Task: estimate the PBE+D3 result for Cu4SiGeO8 (I-4m2, No. 119) (remark: doubtful: it includes the strain energy of another functional's geometry).
Answer: energy relative to the composition-weighted average of Cu2SiO4 and Cu2GeO4 in their I41/amd forms 14.51 meV per atom